Computed values

| Formula | Case | Functional | net magnetic moment μ [μ_B/atom] |
|---|---|---|---|
| Mn1 N3 Sr1 Zr1 | (110) thin film, ~9 Å thick, indexed on the ordered crystal's axes, outermost Sr replaced by Ba | HISS | 0.3 |
| Heusler DyPd₂Pb | - | MS-B86bl | 1.2 |